DFT results

| crystal | space group | system | functional | remark | result |
|---|---|---|---|---|---|
| B4CaS7 | Pmn21, #31 | erbium-for-calcium substitution (ErCa) | r²SCAN with HSE06 band edges | 4f levels left out | (+/-) level relative to the valence band maximum 2.66 eV; (+/-) level's depth below the conduction band minimum 1.11 eV; (-/2-) level relative to the valence band maximum 3.62 eV; (-/2-) level's depth below the conduction band minimum 0.15 eV |
| Al2Cu2SSe3 | C2, #5 | selenium vacancy (VSe), at (0, 0.73, 0), Wyckoff 2a | r²SCAN with HSE06 band edges | - | (2+/0) level relative to the valence band maximum 0.58 eV; (2+/0) level's depth below the conduction band minimum 1.88 eV; acceptor ionization energy (0/-) 1.71 eV; (0/-) level's depth below the conduction band minimum 0.76 eV; (-/2-) level relative to the valence band maximum 2.06 eV; (-/2-) level's depth below the conduction band minimum 0.40 eV |
| Si2N2O | Cmc21 | P on Si's site next to P on Si's site | r²SCAN | some electrons of P_Si–P_Si(-4) may be the host's own; P_Si–P_Si(-4) may not be converged | (2-/4-) level relative to the valence band maximum 5.60 eV |
| BN | F-43m, #216 | complex formed by a boron vacancy and a nitrogen vacancy (VB–VN) | HSE | - | (2+/+) level relative to the valence band maximum 1.16 eV; (2+/+) level's depth below the conduction band minimum 4.64 eV; (+/0) level relative to the valence band maximum 1.82 eV; donor ionization energy (+/0) 3.97 eV; acceptor ionization energy (0/-) 2.42 eV; (0/-) level's depth below the conduction band minimum 3.37 eV |
| CaF6Sn2 | P-1, #2 | interstitial fluorine (F_i) | r²SCAN+rVV10 with HSE06 band edges | - | (+/-) level relative to the valence band maximum 1.94 eV; (+/-) level's depth below the conduction band minimum 2.36 eV |
| pyrite-type CdS2 | - | chlorine-for-sulfur substitution (ClS) | r²SCAN with HSE06 band edges | further charges may be stable | acceptor ionization energy (0/-) 0.58 eV; (0/-) level's depth below the conduction band minimum 1.61 eV |
| N4SiSnZn2 | Pmn21, #31 | aluminum-for-zinc substitution (AlZn) | r²SCAN with HSE06 band edges | - | (+/0) level relative to the valence band maximum 2.52 eV; donor ionization energy (+/0) 0.03 eV |
| m-HfO2 | - | complex formed by a carbon-for-oxygen substitution and a tantalum-for-hafnium substitution (CO–TaHf) | HSE | - | (4+/3+) level relative to the valence band maximum 2.43 eV; (4+/3+) level's depth below the conduction band minimum 3.26 eV; (3+/2+) level relative to the valence band maximum 2.51 eV; (3+/2+) level's depth below the conduction band minimum 3.18 eV; (2+/-) level relative to the valence band maximum 2.65 eV; (2+/-) level's depth below the conduction band minimum 3.04 eV |